DFT results

Crystal	Theory	Remark	Γ_ex per path for adatom exchange with a surface atom at 25 °C [s⁻¹]	Γ_ex per path for adatom exchange with a surface atom at 100 °C [s⁻¹]	Γ_ex per path for adatom exchange with a surface atom at 250 °C [s⁻¹]	Γ_ex per path for adatom exchange with a surface atom at 400 °C [s⁻¹]
isolated Co adatom on 2 ML of pseudomorphic Ru on Cu(111)	transition-state theory on PBEsol	not checked against measurements; the adatom is partly embedded, or the surface buckles under it; probably depends on the cell's size; the added element's arrangement is assumed; the prefactor is assumed, and may be tenfold off	9.9e-12	5.2e-07	0.13	120
isolated Ti adatom on Ni(100)	transition-state theory on r2SCAN+rVV10 with RPBE's prefactor	this method missed its lab check on barriers; the prefactor is assumed, and may be tenfold off	4.4e-08	0.00042	15	4900